First-principles data

low-density amorphous InGaZnO4 (4.75 g/cm³), O atom (neighbours Ga at 1.82 Å (which has 4 O), Zn at 1.95 Å (4 O), In at 2.02 Å (6 O), In at 2.61 Å (6 O); 3.82 Å from the defect) at an O vacancy (charge +2; the missing O was bonded to 1 In, 1 Ga and 1 Zn; nearest metals Zn at 2.3 Å, In at 3.3 Å, Ga at 3.3 Å and In at 3.6 Å) / HSE06 ΔSCF on r2SCAN geometries (remark: not checked against measurements; a learned potential made the glass; without the cell's charged background, about 0.2 eV higher per unit of positive charge) / XPS chemical shift ΔEb of the O 1s level relative to its mean in the defect-free film 0.10 eV